First-principles data

| crystal | case | method | result |
|---|---|---|---|
| pre-reaction complex of the gas-phase silylation Ta(CH3)3Cl2 + Si2H6 → Ta(SiH3)(CH3)2Cl2 + SiH3CH3 | singlet spin state | ωB97X-D3(BJ) | distance between the Si and C atoms that become bonded in the reaction 4.00 Å; Si-C Mayer bond order (bond formed by the reaction) 0.00 |
| transition state of the gas-phase ligand exchange Ni(CH2CHCH2)Cp + SiH(CH3)3 → NiHCp + Si(CH2CHCH2)(CH3)3 | singlet-state reaction | ωB97X-D3(BJ) | length of the developing silicon–carbon bond 2.08 Å; MBO(Si···C) for the bond being formed 0.61 |
| second intermediate in the aqueous cleavage of the Si-C bond of SiF3-C≡CH (a cluster model of a low-k film, as made or after a plasma) by OH⁻ | 3 further explicit waters, etchant at 1 mol/L, associative path; at this point: with the bond broken and a new group on the center | B3LYP-D4/C-PCM | Si–C(leaving group) distance 3.794 Å; Si-O bond length (entering group) 1.575 Å; angle subtended at the central atom by the added group and the leaving group 79 deg |
| the transition state of the gas-phase silylation Pt(CH3)2(CO)2 + Si2H6 → Pt(SiH3)(CH3)(CO)2 + SiH3CH3 | singlet path, step 2 of 2 | ωB97X-D3(BJ) | distance between the Si and C atoms that become bonded in the reaction 2.14 Å; Si-C Mayer bond order (bond formed by the reaction) 0.79 |
| the intermediate in the aqueous cleavage of the Si-C bond of Si(OH)3-CH3 (a cluster model of a low-k organosilicate) by HF2⁻ | no further explicit waters, etchant at 1 mol/L, associative path; at this point: adduct | B3LYP-D4/C-PCM | Si–C(leaving group) distance 1.875 Å; Si-F bond length (entering group) 1.774 Å; angle subtended at the central atom by the added group and the leaving group 91 deg |
| the transition state of the gas-phase ligand exchange SnH2(CH3)2 + SiH4 → SnH3(CH3) + SiH3CH3 | singlet path | ωB97X-D3(BJ) | length of the developing silicon–carbon bond 2.22 Å; MBO(Si···C) for the bond being formed 0.57 |
| exchange reaction Si(CH3)3(N(CH3)2) (g) + SiCl(CH3)3 (g) → SiCl(CH3)2(N(CH3)2) (g) + Si(CH3)4 (g) | - | ωB97X-D3(BJ) | length of the reacting Si–C bond in the first reactant 1.87 Å; Mayer bond index for the Si-C bond that reacts in the first reactant 1.13; Hirshfeld partial charge on the Si atom of the first reactant 0.41 e; separation between the Si and Cl atoms of the second reactant's reacting bond 2.08 Å; MBO(Si–Cl) for the reacting bond in the second reactant 1.09; q_Hirshfeld(Si) in reactant 2 0.39 e |
| transition state of the gas-phase ligand exchange AlH(CH3)2 + Si(CH3)3(N(CH3)2) → AlH(N(CH3)2)(CH3) + Si(CH3)4 | singlet-state reaction | ωB97X-D3(BJ) | length of the developing silicon–carbon bond 2.26 Å; MBO(Si···C) for the bond being formed 0.53 |